[r²SCAN+rVV10//rev-vdW-DF2] homoepitaxial Mo adatom layer on Mo(111), 1.2 nm² surface supercell (remark: not checked against measurements; lies above a mixture of thinner and denser layers in rev-vdW-DF2): mean formation energy per adsorbate under Mo-rich conditions (μ_Mo of the bulk solid) at 3.3 nm⁻² = 0.17 eV, mean formation energy per adsorbate under Mo-rich conditions (μ_Mo of the bulk solid) at 7.5 nm⁻² = 0.07 eV, mean formation energy per adsorbate under Mo-rich conditions (μ_Mo of the bulk solid) at 9.2 nm⁻² = 0.14 eV, mean formation energy per adsorbate under Mo-rich conditions (μ_Mo of the bulk solid) at 11.6 nm⁻² = 0.04 eV, mean formation energy per adsorbate under Mo-rich conditions (μ_Mo of the bulk solid) at 13.3 nm⁻² = 0.06 eV
[HSE06 on r²SCAN geometries] a-InGaZnO4 at a low density of 5.53 g/cm³, Zn atom (bonded to 4 O; 3.03 Å from the defect) at interstitial H (charge +1; as a hydroxyl; nearest metals Zn at 2.5 Å, Ga at 2.5 Å, Zn at 2.5 Å, Ga at 2.7 Å and Zn at 3.0 Å) (remark: such values missed their lab check; a learned potential made the glass): ⁶⁷Zn NMR quadrupolar coupling parameter C_Q = 20.3 MHz
[r²SCAN+rVV10] clean amorphous HfO2 surface, ligand transfer O* + Hhfac → O-H* + hfac*, which hands hfac to a top Hf atom (originally bonded to 5 O), surface unit cell of 1.19 nm² (remark: one patch of a glass that a learned potential made): zero-point correction to the adsorption energy before reaction = -0.03 eV, ZPE(product) − ZPE(separated reactants) = -0.01 eV
[RPBE//rev-vdW-DF2] MoOBr(a) → MoO(a) + Br(a) on the Si-terminated (112) face of the tetragonal polymorph of MoSi2: activation energy from the adsorbed reactant = 0.55 eV
[HSE06] rutile (titanium dioxide), point defect W_{i} (remark: a lower state may be missing; the guest may have taken a host atom's site; spin-orbit coupling matters here, and is left out; less sure for a partly filled d or f shell; an unsure finite-size correction; the host's gap is unsure; this method missed its lab check): (6+/4+) transition level above the valence band = 2.98 eV, (6+/4+) transition level below the conduction band = 0.43 eV
[ωB97M-V//r²SCAN+rVV10] amorphous SiO2 surface bearing 4.1 OH groups per nm², reaction Ru(tmm)(CO)3 → Ru(tmm)(CO)2* + CO (Ru(tmm)(CO)3 = tricarbonyl(trimethylenemethane)ruthenium) at a full inhibitor layer of methanesulfonic acid (bound by MeSO3H + OH* → CH3SO3* + H2O; 3.4 per nm²), 1.45 nm² surface unit cell (remark: not checked against measurements; one patch of a glass that a learned potential made; the slab has a lower form): reaction energy from the separated reactants to the adsorbed products = 1.06 eV, net reaction energy with reactants and products at infinite separation = 1.35 eV
[optB88-vdW//r²SCAN+rVV10] amorphous Al2O3 with 7.2 OH per nm², reaction O-H* + Si2H6 → O-SiH3* + SiH4, 1.11 nm² cell (remark: r2SCAN+rVV10 missed its lab check on barriers; one patch of a glass that a learned potential made; other bonds change too; the slab has a lower form): ETS relative to the separated reactants = 0.32 eV
[DD-r²SCAN] monoclinic ZrO2 (space group P21/c), Ti on Zr's site, in its lowest form at each charge (remark: not checked against measurements): relaxation volume in charge state -2 with the Fermi level at the valence band maximum = 4.7 Å^3, trace of the relaxation volume tensor for q = -2, EF at the CBM = 4.0 Å^3
[r²SCAN] amorphous In-Zn-O with In:Zn = 1:1, In atom (bonded to 5 O; 2.58 Å from the defect) at interstitial H (charge +1; as a hydroxyl; nearest metals Zn at 2.2 Å, Zn at 2.4 Å, Zn at 2.5 Å, In at 2.6 Å and In at 2.7 Å) (remark: not checked against measurements; a learned potential made the glass; includes a lasting rearrangement of the glass; without the cell's charged background, about 0.2 eV higher per unit of positive charge; with the core hole its sign may differ): initial-state In 1s core-level binding energy shift relative to the In average in the defect-free film = 0.05 eV, initial-state In 1s core-level binding energy shift relative to the same atom in the defect-free structure = 0.00 eV
[r²SCAN] one added water molecule (whole or as two hydroxyls) in amorphous Ga-Zn oxide (Ga:Zn = 5:1), at a site beside a void where it rests at charge 0 as two hydroxyls, with O bonded to Ga at 1.93 Å, Ga at 2.10 Å, and O bonded to Ga at 1.90 Å, Ga at 1.97 Å (remark: a learned potential made the glass; not checked against measurements, and a related check on crystals missed; one site in one model): energy of the dissociated state (two OH groups) relative to the molecular state = -0.05 eV
[r²SCAN+rVV10] Si0.5Ge0.5(100)-(2×1) with one Cl per dimer atom, etch step (*Ge)(*Si)SiCl2 + Cl(g) → (*Si)SiCl3 + *Ge• (Cl• breaking the Si-Ge back bond, from the Si side; once the site has reacted with 1 Cl2), surface unit cell of 1.22 nm² (remark: not checked against measurements; includes the strain of a crowded layer; one random arrangement of the alloy; without the halogen atom's spin-orbit coupling): binding energy of the reactant on the surface before reaction (negative if bound) = -0.36 eV
[DD-RSH-CAM] tetragonal BTO (space group No. 99), point defect Si_{i} (remark: the perfect host is probably unstable at 0 K): nearest-neighbor Si-O distance (charge state +4) = 1.66 Å, nearest-neighbor Si-O distance (charge state +3) = 1.66 Å, nearest-neighbor Si-O distance (charge state +2) = 1.67 Å